1. Zr3Ta2Ge3 (P63/mcm), neutral Ta vacancy, 32-atom cell: r2SCAN+D3(BJ)-ATM+SOC electronic DOS in a window of about ±0.4 eV centered on the Fermi energy 0.496 states/eV per atom
2. mitrofanovite Pt3Te4 (R-3m): rVV10 electronic DOS in a window of about ±0.4 eV centered on the Fermi energy 0.374 states/eV per atom
3. InRh2Mg (P4/mmm): HSE06 electronic DOS in a window of about ±0.4 eV centered on the Fermi energy 0.271 states/eV per atom
4. Ba2TaNbO6 (Fm-3m), In substituting for Ta, 1 in 4: GGA-PBEsol (remark: doubtful) electronic DOS in a window of about ±0.4 eV centered on the Fermi energy 0.312 states/eV per atom
5. Ir7Sc4Ge6 (Im-3m), Ti-for-Sc substitution (Ti_Sc), 1-in-8 replacement: r2SCAN-L electronic DOS in a window of about ±0.4 eV centered on the Fermi energy 0.421 states/eV per atom
6. rhombohedral V2O3, Hf-for-vanadium substitution (Hf_V), 1-in-16 replacement: r2SCAN+rVV10 electronic DOS in a window of about ±0.4 eV centered on the Fermi energy 0.443 states/eV per atom, spin polarization P close to the Fermi level 99.23 %, total spin moment per cell 31 μ_B, maximum site-projected spin moment 1.716 μ_B
7. CuAgHfP2 (Cm): HSE06 electronic DOS in a window of about ±0.4 eV centered on the Fermi energy 0.071 states/eV per atom
8. Ag3GeS4 (I-42m): r²SCAN electronic DOS in a window of about ±0.4 eV centered on the Fermi energy 0.533 states/eV per atom
9. AgAu4Ni (P4/mmm), neutral vacancy on the Au sublattice (V_Au) (next to 4 Ag and 8 Au), calculated in a cell of 24 atoms: GGA-PBEsol electronic DOS in a window of about ±0.4 eV centered on the Fermi energy 0.758 states/eV per atom
10. In7CrNi8 (I4/mmm), close dopant pair: GGA-PBEsol electronic DOS in a window of about ±0.4 eV centered on the Fermi energy 0.615 states/eV per atom, spin polarization P close to the Fermi level 7.31 %, total spin moment per cell 7.656 μ_B, maximum site-projected spin moment 2.867 μ_B
11. NiPd7 (Fm-3m), Ag-for-Ni substitution (Ag_Ni), 1-in-4 replacement: GGA-PBEsol (remark: doubtful) electronic DOS in a window of about ±0.4 eV centered on the Fermi energy 1.568 states/eV per atom, total spin moment per cell 8.571 μ_B, maximum site-projected spin moment 0.985 μ_B
12. CoIr2 (C2/m): LDA electronic DOS in a window of about ±0.4 eV centered on the Fermi energy 1.293 states/eV per atom, spin polarization P close to the Fermi level -2.69 %, maximum site-projected spin moment 1.202 μ_B